DFT results

non-crystalline In–Ga–Zn oxide with [In]:[Ga]:[Zn] = 2:1:3, O atom (bonded to 2 In and 1 Zn at 1.96 to 2.21 Å), undefected host, quenched structure no. 1; r2SCAN with semicore states (remark: such values missed their lab check; a learned potential made the glass); oxygen-17 quadrupolar coupling C_Q: 4.96 MHz
amorphous In-Ga-Zn oxide (In:Ga:Zn = 2:1:1), O atom (bonded to 2 In and 2 Zn; 2.99 Å from the defect) at interstitial H (charge -1; as a hydroxyl; nearest metals In at 2.6 Å, In at 2.7 Å, Zn at 2.8 Å, Ga at 2.8 Å and Zn at 3.2 Å); r²SCAN (remark: such values missed their lab check; a learned potential made the glass; it may ionize in a larger cell; metals trap two of the electrons, and in HSE06 such forms are almost never as stable as charge +1); oxygen-17 quadrupolar coupling C_Q: 1.93 MHz; electric field gradient asymmetry parameter: 0.47
InGaZnO4 in the amorphous state, O atom (bonded to 2 In and 1 Zn; 2.88 Å from the defect) at an O vacancy holding one H (charge +1; as H on metal; the missing O was bonded to 2 In and 2 Zn; nearest metals Zn at 1.9 Å, In at 2.0 Å, In at 2.4 Å, Zn at 2.5 Å and Zn at 3.8 Å); LAK on r2SCAN geometries (remark: such values missed their lab check; a learned potential made the glass); oxygen-17 quadrupolar coupling C_Q: 3.34 MHz
amorphous In-Ga-Zn oxide (In:Ga:Zn = 1:1:4), O atom (of a hydroxyl; neighbours Zn at 2.02 Å (which has 4 O), Zn at 2.09 Å (4 O), In at 2.27 Å (5 O); H at 0.982 Å; 0.98 Å from the defect) at an O vacancy holding two H (charge +2; as one H on metal and a hydroxyl; the missing O was bonded to 1 In and 3 Zn; nearest metals Zn at 1.9 Å, Zn at 2.0 Å, Zn at 2.4 Å, In at 2.6 Å and Ga at 3.1 Å); HSE06 on r2SCAN geometries (remark: such values missed their lab check; a learned potential made the glass); oxygen-17 quadrupolar coupling C_Q: -5.48 MHz; electric field gradient asymmetry parameter: 0.13
non-crystalline In–Ga–Zn oxide with [In]:[Ga]:[Zn] = 1:1:2, O atom (bonded to 1 In, 1 Ga and 2 Zn at 1.91 to 2.15 Å) (the lower in coupling of 2 such), undefected host, quenched structure no. 4; r²SCAN (remark: such values missed their lab check; a learned potential made the glass); oxygen-17 quadrupolar coupling C_Q: -3.02 MHz; electric field gradient asymmetry parameter: 0.52
non-crystalline In–Ga–Zn oxide with [In]:[Ga]:[Zn] = 1:3:6, O atom (bonded to 1 Ga and 3 Zn; 3.78 Å from the defect) at interstitial H (charge -1; as H on metal; nearest metals Ga at 1.6 Å, Zn at 2.1 Å, In at 2.7 Å, Zn at 3.2 Å and Ga at 3.3 Å); LAK on r2SCAN geometries (remark: such values missed their lab check; a learned potential made the glass; usually not the lowest form at this charge; includes a lasting rearrangement of the glass); oxygen-17 quadrupolar coupling C_Q: 3.37 MHz
amorphous In2O3, O atom (bonded to 3 In at 2.07 to 2.12 Å), defect-free, quenched sample 1; r²SCAN (remark: such values missed their lab check; a learned potential made the glass); oxygen-17 quadrupolar coupling C_Q: 5.55 MHz; electric field gradient asymmetry parameter: 0.41
non-crystalline In–Ga–Zn oxide with [In]:[Ga]:[Zn] = 4:2:3, O atom (bonded to 2 In and 2 Zn at 1.96 to 2.21 Å), undefected host, quenched structure no. 4; HSE06 on r2SCAN geometries (remark: such values missed their lab check; a learned potential made the glass); oxygen-17 quadrupolar coupling C_Q: 3.04 MHz